Computed values

Calculations on H loss from SiH4* to form SiH3* and H* on the Si-terminated (111) facet of C54-type TiSi2 already bearing 8.8 Br adatoms per nm² (A = 1.36 nm²) with rev-vdW-DF2 (remark: this method missed its lab check on clean surfaces' barriers; the surface itself rearranges; an adsorbed state may be short-lived; the layer has a lower arrangement that the search missed; the barrier may be too high, as the path starts above the reactants' lowest state; counts from the reactant's rearranged layer; the top may be too high, as its layer is in a higher form than the reactant's; the search may have missed a lower arrangement of the layer; may include a further rebuilding of the surface; the layer is metastable) yield a reverse activation barrier from the separately adsorbed products of 1.07 eV.
Calculations on gaseous AsH2(OtBu) (name: (tert-butoxy)arsine) with ωB97M-V//ωB97X-D3(BJ) (remark: not checked against measurements; the ion is at best metastable) yield an adiabatic ionization energy of 8.72 eV, an adiabatic electron affinity of -0.28 eV and an anion vertical detachment energy of 1.25 eV.